Relaxed structures from a DFT study of N on Te's site at the Cd core of the 30° Shockley partial in CdTe (F-43m)

They can include metastable forms and reference structures, such as a clean host or a free molecule. Learned potentials proposed many of the starting structures, and made any amorphous part.

The defect in the perfect supercell (Cd288NTe287, net moment 1 μB), relaxed in r2SCAN:
576
Lattice="24.0947 -22.7167 0 24.0947 22.7167 0 0 0 18.5481" pbc="T T T"
Te 24.087 -19.885 -0.001
Cd 26.765 -18.934 -0.002
Te 18.741 -16.11 -0.001
Te 26.775 -16.093 -0.001
Cd 21.417 -15.155 -0.001
Te 13.389 -12.313 0.002
Te 21.421 -12.313 -0.001
Cd 16.066 -11.363 0.001
Cd 24.098 -11.362 -0.001
Te 16.066 -8.523 0.001
Te 24.102 -8.521 -0.002
Cd 10.71 -7.575 0.002
Cd 18.743 -7.573 0
Te 10.707 -4.734 0.002
Te 18.742 -4.733 0
Cd 5.344 -3.789 0.002
Cd 13.384 -3.786 0.001
Cd 21.42 -3.785 -0.001
Te 45.492 -0.959 0.001
Te 5.349 -0.948 0.001
Te 13.384 -0.946 0
Cd 8.027 0.001 0
Cd 16.061 0.004 -0.001
Cd 48.169 -0.009 -0.001
Te 8.031 2.842 -0.001
Te 16.061 2.845 -0.002
Te 24.094 2.839 -0.001
Cd 18.738 3.796 -0.002
Cd 34.813 3.773 0
Te 18.736 6.636 -0.001
Te 26.772 6.625 0.002
Te 34.808 6.612 0
Cd 21.416 7.576 0.001
Cd 29.45 7.57 0
Cd 37.484 7.564 0.001
Te 13.391 10.434 -0.001
Te 21.416 10.415 0.005
Te 29.45 10.409 0.004
Cd 24.093 11.359 0.006
Cd 32.128 11.353 0.003
Te 24.091 14.197 0.006
Te 32.127 14.194 0.004
Cd 18.736 15.145 0.04
Cd 26.768 15.143 0.004
Te 26.76 17.983 0.002
Cd 33.564 -3.8 2.245
Cd 36.192 -0.085 2.241
Cd 22.755 -18.935 2.32
Te 22.76 -16.094 2.318
Te 30.789 -16.091 2.317
Cd 17.404 -15.156 2.316
Cd 25.437 -15.145 2.317
Te 17.405 -12.315 2.318
Te 25.443 -12.304 2.316
Te 33.471 -12.302 2.317
Cd 12.049 -11.363 2.32
Cd 20.082 -11.363 2.317
Cd 28.122 -11.356 2.314
Cd 36.145 -11.339 2.318
Te 12.049 -8.523 2.321
Te 20.083 -8.522 2.318
Te 28.13 -8.514 2.312
Te 36.16 -8.506 2.299
Cd 14.726 -7.574 2.32
Cd 22.761 -7.573 2.316
Cd 30.809 -7.566 2.309
Cd 38.856 -7.571 2.333
Te 6.687 -4.735 2.321
Te 14.723 -4.734 2.32
Te 22.762 -4.732 2.317
Te 30.859 -4.727 2.286
Te 38.831 -4.74 2.259
Cd 9.365 -3.788 2.32
Cd 17.401 -3.785 2.318
Cd 25.442 -3.788 2.314
Cd 41.508 -3.818 2.336
Te 1.328 -0.95 2.317
Te 33.488 -0.961 2.291
Te 41.491 -0.967 2.303
Te 9.367 -0.947 2.318
Te 17.4 -0.945 2.317
Te 25.434 -0.948 2.315
Cd 4.006 -0.004 2.318
Cd 12.044 0.002 2.318
Cd 20.077 0.004 2.317
Cd 28.112 -0.001 2.312
Cd 44.158 -0.011 2.321
Te 4.012 2.836 2.317
Te 12.046 2.843 2.316
Te 20.075 2.845 2.317
Te 28.111 2.838 2.315
Te 36.16 2.773 2.289
Te 44.174 2.831 2.32
Cd 6.689 3.785 2.318
Cd 14.722 3.795 2.316
Cd 22.754 3.788 2.317
Cd 30.789 3.783 2.314
Cd 38.821 3.765 2.312
Te 14.722 6.635 2.314
Te 22.753 6.627 2.321
Te 30.789 6.623 2.319
Te 38.822 6.607 2.315
Cd 9.371 7.576 2.318
Cd 17.397 7.592 2.314
Cd 25.431 7.572 2.32
Cd 33.469 7.563 2.318
Te 17.392 10.433 2.308
Te 25.432 10.412 2.325
Te 33.467 10.404 2.321
Cd 20.077 11.354 2.327
Cd 28.11 11.357 2.322
Te 20.087 14.191 2.341
Te 28.108 14.197 2.324
Cd 22.759 15.146 2.328
Cd 30.786 15.142 2.322
Te 22.732 17.984 2.31
Cd 25.412 18.926 2.318
Te 24.095 -19.879 4.638
Cd 26.772 -18.933 4.638
Te 18.745 -16.093 4.637
Te 26.773 -16.093 4.637
Cd 21.422 -15.145 4.636
Cd 29.451 -15.146 4.636
Te 13.39 -12.314 4.636
Te 21.424 -12.305 4.636
Te 29.452 -12.306 4.635
Cd 16.067 -11.363 4.636
Cd 24.102 -11.357 4.634
Cd 32.129 -11.36 4.633
Te 16.067 -8.523 4.637
Te 24.105 -8.517 4.633
Te 32.136 -8.52 4.631
Cd 10.708 -7.575 4.64
Cd 18.744 -7.573 4.636
Cd 26.783 -7.571 4.628
Cd 34.818 -7.582 4.614
Te 10.703 -4.735 4.641
Te 18.742 -4.732 4.636
Te 26.803 -4.731 4.622
Te 34.817 -4.741 4.615
Cd 5.344 -3.79 4.639
Cd 13.382 -3.787 4.638
Cd 21.42 -3.783 4.634
Cd 29.491 -3.793 4.598
Cd 37.491 -3.793 4.569
Te 29.464 -0.953 4.621
Te 37.492 -0.956 4.615
Te 5.348 -0.95 4.637
Te 13.382 -0.947 4.637
Te 21.416 -0.942 4.637
Te 45.51 -0.949 4.638
Cd 8.026 -0.003 4.637
Cd 16.059 0.003 4.636
Cd 24.095 0.001 4.633
Cd 32.145 -0.013 4.61
Cd 40.171 -0.011 4.618
Te 8.028 2.837 4.636
Te 16.059 2.843 4.635
Te 24.093 2.841 4.637
Te 32.137 2.827 4.623
Te 40.163 2.831 4.634
Cd 34.824 3.75 4.603
Cd 10.706 3.785 4.636
Cd 18.735 3.795 4.636
Cd 26.771 3.786 4.634
Cd 42.838 3.783 4.635
Te 10.708 6.624 4.636
Te 18.733 6.636 4.635
Te 26.77 6.626 4.64
Te 34.813 6.596 4.626
Cd 13.384 7.575 4.635
Cd 21.414 7.572 4.641
Cd 29.448 7.57 4.637
Cd 37.484 7.562 4.632
Te 13.386 10.414 4.634
Te 21.415 10.411 4.647
Te 29.448 10.41 4.642
Cd 16.066 11.353 4.643
Cd 24.092 11.359 4.643
Cd 32.127 11.355 4.639
Te 24.093 14.199 4.649
Te 32.125 14.195 4.641
Cd 26.771 15.144 4.644
Te 26.759 17.984 4.638
Cd 21.423 18.927 4.645
Cd 24.091 22.714 4.638
Te 42.843 -4.739 4.661
Te 16.071 14.191 4.659
Cd 18.746 15.14 4.654
Te 36.143 -8.521 6.947
Cd 30.793 -7.576 6.946
Te 22.767 -4.73 6.949
Te 30.799 -4.736 6.939
Te 38.826 -4.738 6.907
Cd 25.448 -3.789 6.937
Cd 33.476 -3.791 6.929
Te 33.473 -0.952 6.939
Te 25.441 -0.948 6.947
Cd 28.121 -0.006 6.939
Cd 36.15 -0.009 6.931
Te 28.117 2.835 6.947
Te 36.15 2.83 6.942
Cd 30.796 3.777 6.941
Cd 38.825 3.783 6.949
Cd 33.473 7.559 6.941
Cd 22.758 -18.932 6.957
Te 22.758 -16.092 6.956
Te 30.788 -16.094 6.955
Cd 17.407 -15.146 6.955
Cd 25.436 -15.146 6.956
Te 17.407 -12.306 6.956
Te 25.436 -12.306 6.955
Te 33.466 -12.307 6.953
Cd 12.052 -11.365 6.956
Cd 20.085 -11.358 6.955
Cd 28.113 -11.361 6.953
Te 12.05 -8.524 6.957
Te 20.086 -8.518 6.955
Te 28.115 -8.52 6.951
Cd 14.727 -7.574 6.956
Cd 22.764 -7.571 6.953
Cd 38.819 -7.578 6.969
Te 6.679 -4.735 6.963
Te 14.725 -4.734 6.956
Cd 9.359 -3.79 6.959
Cd 17.402 -3.784 6.955
Cd 41.502 -3.786 6.972
Te 1.335 -0.949 6.958
Te 9.364 -0.95 6.958
Te 17.399 -0.943 6.955
Te 41.498 -0.948 6.95
Cd 4.013 -0.003 6.958
Cd 12.042 -0.003 6.956
Cd 20.075 0.01 6.955
Cd 44.177 -0.003 6.957
Te 4.015 2.837 6.957
Te 12.043 2.838 6.956
Te 44.175 2.837 6.955
Te 20.071 2.851 6.959
Cd 6.692 3.783 6.956
Cd 14.72 3.787 6.955
Cd 22.752 3.788 6.956
Te 14.722 6.627 6.955
Te 22.751 6.628 6.962
Te 30.793 6.618 6.951
Te 38.824 6.622 6.954
Cd 9.37 7.57 6.955
Cd 17.4 7.573 6.962
Cd 25.429 7.574 6.958
Te 17.4 10.413 6.968
Te 25.428 10.414 6.965
Te 33.47 10.4 6.953
Cd 12.05 11.355 6.954
Cd 20.078 11.357 6.968
Cd 28.107 11.358 6.96
Te 20.079 14.196 6.977
Te 28.106 14.198 6.965
Cd 22.756 15.143 6.969
Cd 30.785 15.142 6.961
Te 22.753 17.983 6.971
Cd 25.431 18.927 6.965
Cd 29.447 -3.788 9.249
Cd 37.491 -3.794 9.21
Te 24.094 -19.88 9.276
Cd 26.771 -18.934 9.276
Te 18.744 -16.093 9.275
Te 26.772 -16.094 9.275
Cd 21.422 -15.146 9.276
Cd 29.45 -15.148 9.274
Te 13.392 -12.31 9.276
Te 21.422 -12.306 9.275
Te 29.451 -12.308 9.273
Cd 16.069 -11.361 9.276
Cd 24.1 -11.359 9.275
Cd 32.129 -11.364 9.271
Te 16.068 -8.52 9.275
Te 24.101 -8.519 9.273
Te 32.127 -8.523 9.268
Cd 10.71 -7.576 9.276
Cd 18.745 -7.572 9.274
Cd 26.78 -7.576 9.272
Cd 34.8 -7.573 9.257
Te 10.706 -4.735 9.276
Te 18.746 -4.731 9.272
Te 26.773 -4.736 9.265
Te 34.809 -4.732 9.262
Te 42.826 -4.734 9.299
Cd 5.335 -3.792 9.285
Cd 13.383 -3.786 9.275
Cd 21.425 -3.785 9.268
Te 5.346 -0.951 9.28
Te 37.481 -0.953 9.264
Te 45.511 -0.952 9.276
Te 13.383 -0.946 9.276
Te 21.419 -0.944 9.27
Te 29.455 -0.949 9.264
Cd 8.024 -0.005 9.277
Cd 16.06 0.005 9.274
Cd 24.098 -0.002 9.266
Cd 32.133 -0.006 9.257
Cd 40.157 0.002 9.26
Te 8.027 2.836 9.276
Te 16.059 2.846 9.276
Te 24.097 2.838 9.271
Te 32.13 2.834 9.266
Te 40.161 2.839 9.271
Cd 10.705 3.784 9.275
Cd 18.734 3.803 9.28
Cd 26.775 3.783 9.266
Cd 34.804 3.787 9.252
Cd 42.841 3.784 9.274
Te 10.707 6.624 9.274
Te 18.729 6.645 9.294
Te 26.774 6.623 9.273
Te 34.808 6.624 9.269
Cd 13.384 7.572 9.274
Cd 21.412 7.577 9.281
Cd 29.453 7.568 9.269
Cd 37.489 7.566 9.275
Te 13.388 10.412 9.273
Te 21.409 10.417 9.293
Te 29.451 10.408 9.275
Cd 32.131 11.35 9.272
Cd 16.066 11.362 9.288
Cd 24.088 11.361 9.286
Te 16.059 14.204 9.296
Te 24.086 14.201 9.294
Te 32.128 14.191 9.277
Cd 18.742 15.142 9.296
Cd 26.765 15.144 9.285
Te 26.748 17.984 9.297
Cd 21.414 18.924 9.291
Cd 24.093 22.713 9.277
Te 38.859 -4.762 11.533
Cd 22.757 -18.934 11.595
Te 22.759 -16.094 11.595
Te 30.786 -16.095 11.594
Cd 17.407 -15.151 11.597
Cd 25.436 -15.147 11.595
Te 17.406 -12.31 11.595
Te 25.439 -12.307 11.594
Te 33.463 -12.307 11.593
Cd 12.051 -11.362 11.594
Cd 20.083 -11.362 11.595
Cd 28.117 -11.362 11.594
Te 12.05 -8.522 11.594
Te 20.083 -8.521 11.593
Te 28.119 -8.522 11.593
Te 36.136 -8.524 11.578
Cd 14.728 -7.573 11.594
Cd 22.761 -7.573 11.592
Cd 30.8 -7.583 11.593
Cd 38.823 -7.63 11.641
Te 6.688 -4.736 11.597
Te 14.726 -4.733 11.593
Te 22.761 -4.733 11.59
Te 30.771 -4.74 11.579
Cd 9.366 -3.787 11.595
Cd 17.404 -3.785 11.591
Cd 25.44 -3.789 11.589
Cd 33.432 -3.794 11.563
Cd 41.551 -3.774 11.645
Te 1.322 -0.954 11.602
Te 33.472 -0.953 11.582
Te 9.367 -0.947 11.595
Te 17.401 -0.944 11.591
Te 25.435 -0.949 11.587
Te 41.497 -0.942 11.581
Cd 4.002 -0.008 11.598
Cd 12.044 0.004 11.594
Cd 20.079 0.004 11.589
Cd 28.111 -0.003 11.582
Cd 36.138 0.03 11.566
Cd 44.178 0 11.593
Te 4.009 2.833 11.597
Te 12.046 2.845 11.596
Te 20.078 2.845 11.592
Te 28.113 2.837 11.587
Te 44.173 2.838 11.595
Te 36.143 2.855 11.582
Cd 6.686 3.781 11.595
Cd 14.723 3.799 11.595
Cd 22.757 3.787 11.59
Cd 30.789 3.785 11.583
Cd 38.833 3.776 11.596
Te 14.723 6.641 11.599
Te 22.756 6.626 11.595
Te 30.791 6.623 11.59
Te 38.825 6.616 11.596
Cd 9.368 7.57 11.593
Cd 17.391 7.618 11.611
Cd 25.435 7.57 11.592
Cd 33.47 7.565 11.592
Te 25.435 10.41 11.598
Te 33.469 10.405 11.594
Te 17.376 10.462 11.64
Cd 12.046 11.351 11.589
Cd 20.067 11.366 11.611
Cd 28.112 11.355 11.594
Te 20.064 14.207 11.623
Te 28.11 14.195 11.599
Cd 30.788 15.14 11.595
Cd 22.743 15.151 11.612
Te 22.698 17.989 11.643
Cd 25.386 18.922 11.615
Cd 37.188 -3.582 13.388
Te 24.084 -19.89 13.916
Cd 26.762 -18.938 13.916
Te 18.742 -16.105 13.915
Te 26.772 -16.097 13.914
Cd 21.419 -15.153 13.915
Cd 29.45 -15.148 13.915
Te 13.389 -12.311 13.913
Te 21.421 -12.312 13.913
Te 29.458 -12.306 13.913
Cd 16.066 -11.363 13.913
Cd 24.098 -11.363 13.913
Cd 32.136 -11.358 13.919
Te 16.066 -8.522 13.912
Te 24.1 -8.522 13.911
Te 32.145 -8.516 13.914
Cd 10.711 -7.574 13.913
Cd 18.743 -7.573 13.911
Cd 26.778 -7.575 13.91
Cd 34.843 -7.632 13.933
Te 34.746 -4.764 13.914
Te 10.708 -4.734 13.913
Te 18.743 -4.733 13.91
Te 26.781 -4.735 13.909
Cd 5.344 -3.789 13.914
Cd 13.386 -3.785 13.911
Cd 21.42 -3.786 13.909
Cd 29.458 -3.786 13.914
Te 45.483 -0.964 13.92
Te 5.349 -0.949 13.915
Te 13.385 -0.945 13.911
Te 21.417 -0.945 13.908
Te 29.449 -0.948 13.903
Te 37.487 -0.887 13.918
Cd 8.027 0.002 13.913
Cd 16.062 0.005 13.91
Cd 24.095 -0.001 13.906
Cd 32.122 0.001 13.894
Cd 40.224 -0.024 13.937
Cd 48.163 -0.015 13.92
Te 8.032 2.843 13.913
Te 16.062 2.845 13.911
Te 24.095 2.838 13.909
Te 32.126 2.838 13.904
Te 40.159 2.815 13.918
Cd 10.708 3.797 13.913
Cd 18.738 3.797 13.91
Cd 26.773 3.784 13.906
Cd 34.805 3.775 13.915
Cd 42.836 3.771 13.922
Te 10.713 6.639 13.913
Te 18.737 6.638 13.913
Te 26.773 6.624 13.911
Te 34.807 6.615 13.912
Cd 13.388 7.598 13.917
Cd 21.418 7.577 13.914
Cd 29.451 7.57 13.909
Cd 37.484 7.565 13.913
Te 13.39 10.442 13.916
Te 21.417 10.415 13.921
Te 29.451 10.409 13.914
Cd 24.094 11.358 13.915
Cd 32.13 11.354 13.913
Te 24.091 14.197 13.923
Te 32.128 14.194 13.914
Cd 26.768 15.141 13.918
Cd 18.705 15.169 13.921
Te 26.759 17.981 13.917
Te 42.7 -4.715 14.042
Cd 16.041 11.463 13.962
Te 16.002 14.314 14.036
Cd 21.306 18.912 13.964
Cd 22.721 -18.968 16.232
Te 22.747 -16.12 16.231
Te 30.808 -16.074 16.23
Cd 17.404 -15.153 16.232
Cd 25.423 -15.159 16.23
Te 17.405 -12.313 16.231
Te 25.435 -12.316 16.23
Te 33.519 -12.256 16.229
Cd 12.05 -11.363 16.232
Cd 20.082 -11.363 16.231
Cd 28.113 -11.364 16.23
Cd 36.197 -11.255 16.234
Te 12.05 -8.523 16.232
Te 20.083 -8.522 16.23
Te 28.121 -8.522 16.227
Te 36.282 -8.403 16.233
Cd 14.727 -7.574 16.231
Cd 22.76 -7.574 16.229
Cd 30.799 -7.577 16.234
Te 6.688 -4.735 16.232
Te 14.725 -4.734 16.23
Te 22.761 -4.733 16.228
Te 30.811 -4.735 16.226
Cd 9.366 -3.787 16.231
Cd 17.403 -3.785 16.229
Cd 25.439 -3.788 16.228
Te 41.43 -1.12 16.239
Te 1.33 -0.951 16.233
Te 9.368 -0.946 16.231
Te 17.401 -0.945 16.228
Te 25.434 -0.948 16.226
Te 33.457 -0.942 16.218
Cd 44.089 -0.091 16.237
Cd 4.008 0.001 16.232
Cd 12.045 0.004 16.23
Cd 20.078 0.005 16.227
Cd 28.11 -0.001 16.225
Te 4.019 2.842 16.231
Te 12.047 2.844 16.229
Te 20.076 2.845 16.228
Te 28.11 2.838 16.226
Te 36.149 2.816 16.228
Te 44.145 2.769 16.232
Cd 6.696 3.8 16.23
Cd 14.723 3.797 16.229
Cd 22.756 3.787 16.228
Cd 30.788 3.784 16.227
Cd 38.825 3.773 16.237
Te 14.725 6.637 16.23
Te 22.756 6.626 16.232
Te 30.789 6.623 16.229
Te 38.822 6.613 16.23
Cd 9.389 7.615 16.23
Cd 17.399 7.595 16.229
Cd 25.434 7.572 16.23
Cd 33.468 7.565 16.231
Te 17.4 10.435 16.235
Te 25.434 10.411 16.235
Te 33.468 10.405 16.232
Cd 20.079 11.378 16.237
Cd 28.111 11.356 16.233
Te 20.06 14.211 16.241
Te 28.111 14.195 16.235
Cd 22.738 15.137 16.239
Cd 30.788 15.142 16.233
Te 22.734 17.977 16.236
Cd 25.412 18.925 16.233
Cd 38.881 -7.078 16.331
Cd 41.047 -4.01 16.343
Cd 33.481 -3.773 16.29
Cd 36.136 -0.021 16.299
N 39.105 -4.94 16.725
Cd 37.794 -4.02 18.211
Cd 29.453 -15.142 18.545
Te 29.465 -12.301 18.544
Cd 32.144 -11.352 18.542
Te 32.157 -8.51 18.542
Cd 26.78 -7.575 18.545
Cd 34.827 -7.549 18.513
Te 26.785 -4.734 18.544
Te 34.976 -4.715 18.49
Te 42.783 -4.741 18.531
Cd 29.464 -3.792 18.545
Te 37.521 -1.122 18.494
Te 29.449 -0.951 18.541
Te 21.416 -0.945 18.546
Cd 24.094 0 18.545
Cd 32.123 0 18.545
Cd 40.139 -0.03 18.519
Te 32.13 2.838 18.543
Te 40.159 2.808 18.545
Cd 10.707 3.795 18.546
Cd 26.771 3.786 18.546
Cd 42.835 3.764 18.544
Te 10.711 6.637 18.545
Cd 13.386 7.593 18.544
Cd 16.056 11.413 18.537
Te 16.051 14.25 18.527
Cd 21.365 18.919 18.538
